Simulation summary

- ordered Hf$_{0.125}$Zr$_{0.875}$N in C2/m, monoclinic, neutral point defect $\mathrm{Vac_{Zr}}$ (site 1 of 4), 32-atom cell, from the pure elements: GGA-PBE (remark: doubtful) defect formation enthalpy ΔH$_f$ 2.34 eV
- Ga2AlP2As in P3m1: GGA-PBE computed E$_g$^dir 1.153 eV
- indium gallium zinc oxide (InGaZnO$_4$) in R3m, rhombohedral, point defect $\mathrm{Pb_{Ga}}$, 1 in 4: GGA-PBE lattice parameter a 3.420 Å, length of lattice vector c 26.52 Å, average distance from the dopant site to its 5 nearest neighbors 2.193 Å, relative variation of the volume per atom 5.016 %
- Hf$_2$SSe$_2$Te in P3m1, trigonal, point defect $\mathrm{Sb_{Te}}$, 1 in 4: vdW-DF2 density of states N(E) averaged over approximately E$_F$ ± 0.4 eV 0.214 states/eV per atom
- KMo$_3$S$_3$(0001) in P6$_3$/m, hexagonal, 10.9 Å film: DFT-LDA average nearest-neighbor distance 2.524 Å, film thickness t from the outermost nuclear positions 8.702 Å, minimum interatomic distance 2.402 Å
- B20 CoGe in P213, (001) surface, 7.0 Å film: GGA-PBEsol E$_{vac}$ − E$_F$ 4.58 eV
- skutterudite LaRu$_4$P$_{12}$, neutral point defect $\mathrm{Xe_{i}}$, 34-atom cell, from the pure elements: PET-OMAD-S (machine-learned potential) defect formation enthalpy ΔH$_f$ 10.38 eV
- ScCoSi(010) in Pnma, orthorhombic, 6.0 Å film: MACE-MPA-0 (machine-learned potential) surface formation energy 1.97 J/m^2
- Ga$_3$AlN$_2$As$_2$ in Cmm2, orthorhombic, neutral point defect $\mathrm{Ga_{Al}}$, 32-atom cell: GGA-PBEsol (remark: doubtful) density of states N(E) averaged over approximately E$_F$ ± 0.4 eV 0.118 states/eV per atom
- TlBiSeTe in R3m, rhombohedral: PBE+D3(BJ) computed E$_g$^dir 0.192 eV
- trigonal Se in P3221: r2SCAN+D3(BJ) lattice parameter a 4.314 Å, length of lattice vector c 5.023 Å; vs lab value: a = 4.36 Å (γ, hexagonal)
- CsRb4Ca2As3 in I4/mmm, neutral As vacancy (4-fold site), 30-atom cell: GGA-PBE average outward movement of the atoms coordinating the defect site 0.114 Å, largest displacement magnitude among host-lattice atoms 0.119 Å